DFT results

According to hybrid DFT (HSE06), a substitutional Er dopant in diamond-cubic germanium in Fd-3m, #227 has a d_min(Er–Ge), q = +1 of 2.70 Å, a magnitude of the Er displacement from its lattice site for defect charge +1 of 1.07 Å, a d_min(Er–Ge), q = -1 of 2.79 Å and a magnitude of the Er displacement from its lattice site for defect charge -1 of 1.13 Å.